[harmonic transition-state theory on r2SCAN+rVV10//rev-vdW-DF2] reaction Ni(dmap)2* → Ni(CH3N(CH3)CH2C(CH3)O)(dmap)* + H* on Al-terminated Ni2Al3(10-11), dmap: 1-dimethylamino-2-propoxide (remark: the same calculation in rev-vdW-DF2 missed its lab check on barriers): 200 °C forward rate constant, log10(k/s⁻¹) = 0.6, 300 °C forward rate constant, log10(k/s⁻¹) = 2.9, 400 °C forward rate constant, log10(k/s⁻¹) = 4.6, log10 of the reaction probability per gas-surface collision at 300 °C = 0.0
[harmonic transition-state theory on r2SCAN+rVV10//rev-vdW-DF2] MoOCl4* + H* → MoOCl3* + HCl* on Si-terminated tetragonal MoSi2(112) at a precoverage of 7.3 H/nm², 1.24 nm² surface supercell (remark: the same calculation in rev-vdW-DF2 missed its lab check on clean surfaces' barriers; the layer rearranges into a higher form than its reference, and a lower one may exist; the surface itself rearranges; the barrier may be too low, as DFT didn't follow the whole path; DFT didn't follow the whole path; may be too fast, as any rise to the separated fragments isn't counted; further bonds break past the saddle): base-10 logarithm of the per-site forward rate constant in s⁻¹ at 200 °C and unit coverages = -8.7, base-10 logarithm of the per-site forward rate constant in s⁻¹ at 300 °C and unit coverages = -4.9, base-10 logarithm of the per-site forward rate constant in s⁻¹ at 400 °C and unit coverages = -2.2
[harmonic transition-state theory on r2SCAN+rVV10//rev-vdW-DF2] reaction Ta(CH3)3Cl2* → Ta(CH2)(CH3)2Cl2* + H* on Al-terminated Al3Ta(110) precovered with 3.6 CH3CH(CH2)CH3 per nm², 1.4 nm² surface supercell (remark: the same calculation in rev-vdW-DF2 missed its lab check on clean surfaces' barriers; the layer rearranges into a higher form than its reference, and a lower one may exist; may be too fast, as any rise to the separated fragments isn't counted): 200 °C forward rate constant, log10(k/s⁻¹) = -3.7, 300 °C forward rate constant, log10(k/s⁻¹) = -1.1, 400 °C forward rate constant, log10(k/s⁻¹) = 0.7, log10 of the reactive uptake coefficient at 300 °C, excluding site blocking by the layer = -14.6
[harmonic transition-state theory on RPBE//rev-vdW-DF2] B–Cl bond cleavage in adsorbed BCl on Rh(100), leaving B* and Cl* (remark: the saddle has no imaginary mode on a rigid slab): 200 °C forward rate constant, log10(k/s⁻¹) = 7.7, 300 °C forward rate constant, log10(k/s⁻¹) = 8.5, 400 °C forward rate constant, log10(k/s⁻¹) = 9.1, log10 of the reverse rate coefficient in s⁻¹ per surface site at 300 °C, for unit coverages of the reacting species = 5.7
[harmonic transition-state theory on rev-vdW-DF2] the reaction Ru(CO)5* → Ru(CO)4* + CO* on Al-terminated RuAl(100) precovered with 14.9 Al per nm², 1.61 nm² cell (remark: this method missed its lab check on clean surfaces' barriers; an adsorbed state may be short-lived; the surface itself rearranges; the layer is metastable; may be too fast, as any rise to the separated fragments isn't counted; further bonds break past the saddle): 200 °C forward rate constant, log10(k/s⁻¹) = 10.7, 300 °C forward rate constant, log10(k/s⁻¹) = 11.0, 400 °C forward rate constant, log10(k/s⁻¹) = 11.3
[harmonic transition-state theory on optB88-vdW//rev-vdW-DF2] the reaction TaCl5* → TaCl4* + Cl* on Si-terminated TaSi2(10-12) precovered with 17.7 Ta per nm², 1.53 nm² cell (remark: the same calculation in rev-vdW-DF2 missed its lab check on clean surfaces' barriers; the surface itself rearranges; an adsorbed state may be short-lived; it may split as it lands; the layer has a lower arrangement that the search missed; may be too fast, as any rise to the separated fragments isn't counted): 200 °C forward rate constant, log10(k/s⁻¹) = 8.1, 300 °C forward rate constant, log10(k/s⁻¹) = 8.9, 400 °C forward rate constant, log10(k/s⁻¹) = 9.4
[harmonic transition-state theory on rev-vdW-DF2] scission of surface-bound Al(CH3)3Cl into surface-bound Al(CH3)2Cl and CH3 on Mo(321) (remark: this method missed its lab check on barriers; no saddle, as the path falls straight to the products; further bonds break past the saddle): 200 °C forward rate constant, log10(k/s⁻¹) = 12.3, 300 °C forward rate constant, log10(k/s⁻¹) = 12.2, 400 °C forward rate constant, log10(k/s⁻¹) = 12.2, log10 of the reverse rate coefficient in s⁻¹ per surface site at 300 °C, for unit coverages of the reacting species = -0.1
[harmonic transition-state theory on optB88-vdW//rev-vdW-DF2] SiH2I2* → SiH2I* + I* on Si-terminated CoSi2(111) with 6.3 I nm⁻² preadsorbed, 1.12 nm² surface supercell (remark: the same calculation in rev-vdW-DF2 missed its lab check on clean surfaces' barriers; the layer has a lower arrangement that the search missed; a lower path may have been missed): 200 °C forward rate constant, log10(k/s⁻¹) = -0.8, 300 °C forward rate constant, log10(k/s⁻¹) = 1.5, 400 °C forward rate constant, log10(k/s⁻¹) = 3.1, log10 of the reactive uptake coefficient at 300 °C, excluding site blocking by the layer = -10.4
[harmonic transition-state theory on r2SCAN+rVV10//rev-vdW-DF2] reaction Ni(Me-amd)2* → Ni(Me-amd)* + Me-amd* on Al/Ni-terminated NiAl(110) precovered with 2.4 Me-amd per nm², 1.64 nm² cell, Me-amd: N,N'-dimethylacetamidinate (remark: the same calculation in rev-vdW-DF2 missed its lab check on clean surfaces' barriers; an adsorbed state may be short-lived; the barrier may be far too high, as the path may not begin at the reactant's lowest pose; the saddle has no imaginary mode on a rigid slab; may be too fast, as any rise to the separated fragments isn't counted): 200 °C forward rate constant, log10(k/s⁻¹) = 7.2, 300 °C forward rate constant, log10(k/s⁻¹) = 8.5, 400 °C forward rate constant, log10(k/s⁻¹) = 9.3
[harmonic transition-state theory on r2SCAN+rVV10//rev-vdW-DF2] the reaction Cu(hfac)(cod)* → Cu(cyclo[CCH2CH2CHCHCH2CH2CH])(hfac)* + H* on Al-terminated θ-CuAl2(001) precovered with 3.8 C2H5 per nm², 1.83 nm² cell, cod: 1,5-cyclooctadiene, hfac: hexafluoroacetylacetonate (remark: the same calculation in rev-vdW-DF2 missed its lab check on clean surfaces' barriers; the layer rearranges into a higher form than its reference, and a lower one may exist; an adsorbed state may be short-lived; it may split as it lands; the barrier may be too high, as the path starts above the reactants' lowest state; the surface itself rearranges; may be too fast, as any rise to the separated fragments isn't counted): 200 °C forward rate constant, log10(k/s⁻¹) = -4.8, 300 °C forward rate constant, log10(k/s⁻¹) = -1.8, 400 °C forward rate constant, log10(k/s⁻¹) = 0.3
[harmonic transition-state theory on optB88-vdW//rev-vdW-DF2] reaction Pt(CH3)2(cod)* → Pt(CH2)(CH3)(cod)* + H* on Pt(111), cod: 1,5-cyclooctadiene (remark: the same calculation in rev-vdW-DF2 missed its lab check on barriers; it probably has a faster way to split): 200 °C forward rate constant, log10(k/s⁻¹) = 4.5, 300 °C forward rate constant, log10(k/s⁻¹) = 6.0, 400 °C forward rate constant, log10(k/s⁻¹) = 7.1, log10 of the reaction probability per gas-surface collision at 300 °C = 0.0
[harmonic transition-state theory on r2SCAN+rVV10//rev-vdW-DF2] surface reaction AlCl3(ads) → AlCl2(ads) + Cl(ads) on Al/Co-terminated CoAl(110) initially covered with CO at 6.6 per nm², 0.91 nm² surface supercell (remark: the same calculation in rev-vdW-DF2 missed its lab check on clean surfaces' barriers; the layer rearranges into a higher form than its reference, and a lower one may exist; the saddle has no imaginary mode on a rigid slab; the slab's lower magnetic state isn't used; may be too fast, as any rise to the separated fragments isn't counted): 200 °C forward rate constant, log10(k/s⁻¹) = -0.6, 300 °C forward rate constant, log10(k/s⁻¹) = 1.7, 400 °C forward rate constant, log10(k/s⁻¹) = 3.3
[harmonic transition-state theory on r2SCAN+rVV10//rev-vdW-DF2] SiH2Cl2* → SiH2Cl* + Cl* on Si-terminated tetragonal WSi2(112) with 8.0 Cl/nm² preadsorbed, 1.24 nm² surface supercell (remark: the same calculation in rev-vdW-DF2 missed its lab check on clean surfaces' barriers; the surface itself rearranges; the layer rearranges into a lower form than its reference; the layer has a lower arrangement that the search missed; the barrier may be too high, as the path starts above the reactants' lowest state; counts from the reactant's rearranged layer; the top may be too high, as its layer is in a higher form than the reactant's; may include a further rebuilding of the surface): 200 °C forward rate constant, log10(k/s⁻¹) = -13.2, 300 °C forward rate constant, log10(k/s⁻¹) = -8.8, 400 °C forward rate constant, log10(k/s⁻¹) = -5.7
[harmonic transition-state theory on r2SCAN+rVV10//rev-vdW-DF2] the reaction CH3CNCH2* → CH3CN* + CH2* on Ni/Si-terminated NiSi(010) (axes b < a < c) (remark: the same calculation in rev-vdW-DF2 missed its lab check on barriers): 200 °C forward rate constant, log10(k/s⁻¹) = 2.2, 300 °C forward rate constant, log10(k/s⁻¹) = 4.3, 400 °C forward rate constant, log10(k/s⁻¹) = 5.8, log10 of the reverse rate coefficient in s⁻¹ per surface site at 300 °C, for unit coverages of the reacting species = -2.3
[harmonic transition-state theory on RPBE//rev-vdW-DF2] the reaction Ru(cymene)(chd)* + O* → Ru(chd)* + cyclo[C(CH(CH3)2)CH(O)CHC(CH3)CHCH]* on Ru(0001) precovered with 5.0 O per nm², 1.59 nm² cell, chd: 1,3-cyclohexadiene, cymene: p-cymene (remark: only an estimate, as no saddle converged; may be too fast, as any rise to the separated fragments isn't counted): base-10 logarithm of the per-site forward rate constant in s⁻¹ at 200 °C and unit coverages = -10.2, base-10 logarithm of the per-site forward rate constant in s⁻¹ at 300 °C and unit coverages = -6.3, base-10 logarithm of the per-site forward rate constant in s⁻¹ at 400 °C and unit coverages = -3.5
[harmonic transition-state theory on rev-vdW-DF2] reaction HfH(cyclo[CCHCHCHCH])CpCl* → HfH(cyclo[CCHCHCHCH])Cl* + (Cp)* on Hf/N-terminated HfN(100) (remark: this method missed its lab check on barriers; the barrier may be far too high, as the path may not begin at the reactant's lowest pose; the saddle is mainly another motion than the bond's breaking): 200 °C forward rate constant, log10(k/s⁻¹) = 3.5, 300 °C forward rate constant, log10(k/s⁻¹) = 5.0, 400 °C forward rate constant, log10(k/s⁻¹) = 6.1, log10 of the reverse rate coefficient in s⁻¹ per surface site at 300 °C, for unit coverages of the reacting species = 3.8
[harmonic transition-state theory on rev-vdW-DF2] SiF4* → SiF3* + F* step on ZrSi2(021) with Si termination and axes c < a < b (remark: this method missed its lab check on barriers; DFT didn't follow the whole path): 200 °C forward rate constant, log10(k/s⁻¹) = 9.0, 300 °C forward rate constant, log10(k/s⁻¹) = 9.5, 400 °C forward rate constant, log10(k/s⁻¹) = 9.8, log10 of the reverse rate coefficient in s⁻¹ per surface site at 300 °C, for unit coverages of the reacting species = 2.8, log10 of the reaction probability per gas-surface collision at 300 °C = -3.8
[harmonic transition-state theory on r2SCAN+rVV10//rev-vdW-DF2] H-elimination step cyclo[CH2CH2CH2CH2CH2CH]* → cyclo[CH2CH2CH2CH2CHCH]* + H* on an Ir(100) slab (remark: the same calculation in rev-vdW-DF2 missed its lab check on barriers): 200 °C forward rate constant, log10(k/s⁻¹) = 10.3, 300 °C forward rate constant, log10(k/s⁻¹) = 10.8, 400 °C forward rate constant, log10(k/s⁻¹) = 11.1, log10 of the reverse rate coefficient in s⁻¹ per surface site at 300 °C, for unit coverages of the reacting species = 3.8
[harmonic transition-state theory on r2SCAN+rVV10//rev-vdW-DF2] reaction Hf(CH3O)(MeCp)2(CH3)* → Hf(MeCp)2(CH3)* + CH3O* on Si-terminated HfSi(210) (axes b < c < a) (remark: the same calculation in rev-vdW-DF2 missed its lab check on barriers; DFT didn't follow the whole path): 200 °C forward rate constant, log10(k/s⁻¹) = 8.6, 300 °C forward rate constant, log10(k/s⁻¹) = 9.3, 400 °C forward rate constant, log10(k/s⁻¹) = 9.7, log10 of the reverse rate coefficient in s⁻¹ per surface site at 300 °C, for unit coverages of the reacting species = 5.9, log10 of the reaction probability per gas-surface collision at 300 °C = 0.0
[harmonic transition-state theory on r2SCAN+rVV10//rev-vdW-DF2] scission of surface-bound CNH2 into surface-bound NH2 and a carbon adatom on the Si/Ti termination of Ti5Si3(0001) (remark: the same calculation in rev-vdW-DF2 missed its lab check on barriers; run without spin, with rev-vdW-DF2's change with spin added; the program warned about an electronic state; a lower path, on which other bonds change too, may exist): 200 °C forward rate constant, log10(k/s⁻¹) = 0.8, 300 °C forward rate constant, log10(k/s⁻¹) = 3.1, 400 °C forward rate constant, log10(k/s⁻¹) = 4.7
[harmonic transition-state theory on RPBE//rev-vdW-DF2] reaction TiCp(NH)Cl3* + H* → TiCp(NH)Cl2* + HCl* on N/Ti-terminated TiN(100) (remark: a reactant or product has no intact minimum): base-10 logarithm of the per-site forward rate constant in s⁻¹ at 200 °C and unit coverages = -4.7, base-10 logarithm of the per-site forward rate constant in s⁻¹ at 300 °C and unit coverages = -1.6, base-10 logarithm of the per-site forward rate constant in s⁻¹ at 400 °C and unit coverages = 0.6
[harmonic transition-state theory on optB88-vdW//rev-vdW-DF2] reaction [CH3][N]1[SiH]2[N]([CH3])[C]12[CH3]* → cyclo[C(CH3)(NCH3)N(CH3)SiH]* on Co(0001) (remark: the same calculation in rev-vdW-DF2 missed its lab check on barriers; the path may rise further; it probably has a faster way to split; only an estimate, as no saddle converged; further bonds break past the saddle): 200 °C forward rate constant, log10(k/s⁻¹) = -1.4, 300 °C forward rate constant, log10(k/s⁻¹) = 0.5, 400 °C forward rate constant, log10(k/s⁻¹) = 1.7, log10(k_−1/s⁻¹), reverse step, T = 300 °C = 11.2, log10 of the reaction probability per gas-surface collision at 300 °C = 0.0
[harmonic transition-state theory on r2SCAN+rVV10//rev-vdW-DF2] reaction Si2H6* → 2 SiH3* on Ru/Si-terminated CsCl-type RuSi(110) precovered with 2.1 tmm per nm², 0.97 nm² cell, tmm: trimethylenemethane (remark: the same calculation in rev-vdW-DF2 missed its lab check on clean surfaces' barriers; an adsorbate has partly split; it may split as it lands): 200 °C forward rate constant, log10(k/s⁻¹) = 3.1, 300 °C forward rate constant, log10(k/s⁻¹) = 4.9, 400 °C forward rate constant, log10(k/s⁻¹) = 6.2
[harmonic transition-state theory on RPBE//rev-vdW-DF2] surface reaction CCCHC(C)O* → CHCC* + CCO* on η2 CuAl(001) (Al/Cu termination, b < c < a setting) (remark: the surface itself rearranges; a much lower path may exist): 200 °C forward rate constant, log10(k/s⁻¹) = 2.5, 300 °C forward rate constant, log10(k/s⁻¹) = 4.5, 400 °C forward rate constant, log10(k/s⁻¹) = 6.0
[harmonic transition-state theory on RPBE//rev-vdW-DF2] elementary step *CH3CH → *CH2CH + *H on the Si/Ti-terminated (131) facet of TiSi2 (C54 structure, a < b < c): 200 °C forward rate constant, log10(k/s⁻¹) = 6.4, 300 °C forward rate constant, log10(k/s⁻¹) = 7.5, 400 °C forward rate constant, log10(k/s⁻¹) = 8.3, log10 of the reverse rate coefficient in s⁻¹ per surface site at 300 °C, for unit coverages of the reacting species = 9.2
[harmonic transition-state theory on RPBE//rev-vdW-DF2] the reaction Ni(CH2CHCH2)(Cp)* → Ni(CH2CHCH2)* + (Cp)* on Si-terminated NiSi2(111) precovered with 5.2 CH2CHCH2 per nm², 1.15 nm² cell (remark: the surface itself rearranges; the layer rearranges into a lower form than its reference; counts from the reactant's rearranged layer; the top may be too high, as its layer is in a higher form than the reactant's; the search may have missed a lower arrangement of the layer; a lower path may have been missed; only an estimate, as no saddle converged; may be too fast, as any rise to the separated fragments isn't counted; the reactant is unbound in this method, so this means little): 200 °C forward rate constant, log10(k/s⁻¹) = -41.3, 300 °C forward rate constant, log10(k/s⁻¹) = -31.8, 400 °C forward rate constant, log10(k/s⁻¹) = -25.2
[harmonic transition-state theory on rev-vdW-DF2] SiCl2OH* → SiCl2* + OH* on Si-terminated Mo5Si3(110) (remark: this method missed its lab check on barriers): 200 °C forward rate constant, log10(k/s⁻¹) = 7.3, 300 °C forward rate constant, log10(k/s⁻¹) = 8.3, 400 °C forward rate constant, log10(k/s⁻¹) = 9.0, log10 of the reverse rate coefficient in s⁻¹ per surface site at 300 °C, for unit coverages of the reacting species = 8.5
[harmonic transition-state theory on optB88-vdW//rev-vdW-DF2] reaction Al(C2H5)3* → Al(C2H5)2* + C2H5* on Al-terminated γ-TiAl(110) precovered with 17.5 F per nm², 1.37 nm² surface supercell (remark: the same calculation in rev-vdW-DF2 missed its lab check on clean surfaces' barriers; the surface itself rearranges; the layer has a lower arrangement that the search missed; the barrier may be too high, as the path starts above the reactants' lowest state; the search may have missed a lower arrangement of the layer; may include a further rebuilding of the surface; may be too fast, as any rise to the separated fragments isn't counted): 200 °C forward rate constant, log10(k/s⁻¹) = 2.5, 300 °C forward rate constant, log10(k/s⁻¹) = 4.2, 400 °C forward rate constant, log10(k/s⁻¹) = 5.4
[harmonic transition-state theory on r2SCAN+rVV10//rev-vdW-DF2] reaction SiH2I2* → SiH2I* + I* on Si-terminated Mo3Si(110) precovered with 3.0 CO per nm², 1.35 nm² surface supercell (remark: the same calculation in rev-vdW-DF2 missed its lab check on clean surfaces' barriers; it may split as it lands): 200 °C forward rate constant, log10(k/s⁻¹) = 11.1, 300 °C forward rate constant, log10(k/s⁻¹) = 11.4, 400 °C forward rate constant, log10(k/s⁻¹) = 11.6
[harmonic transition-state theory on optB88-vdW//rev-vdW-DF2] SiH2Cl2* → SiHCl2* + H* on Br-precovered, Si-terminated NbSi2(10-12) (6.5 Br/nm²), 1.53 nm² surface supercell (remark: the same calculation in rev-vdW-DF2 missed its lab check on clean surfaces' barriers; the surface itself rearranges; an adsorbed state may be short-lived; the layer rearranges into a higher form than its reference, and a lower one may exist): 200 °C forward rate constant, log10(k/s⁻¹) = -2.1, 300 °C forward rate constant, log10(k/s⁻¹) = 0.3, 400 °C forward rate constant, log10(k/s⁻¹) = 1.9
[harmonic transition-state theory on RPBE//rev-vdW-DF2] SiH4(ads) → SiH3(ads) + H(ads) on Si-terminated IrSi(011), axes b < a < c, at an Si precoverage of 7.6 nm⁻², 1.57 nm² surface supercell (remark: the reactant is unbound in this method, so this means little): 200 °C forward rate constant, log10(k/s⁻¹) = 8.3, 300 °C forward rate constant, log10(k/s⁻¹) = 8.8, 400 °C forward rate constant, log10(k/s⁻¹) = 9.1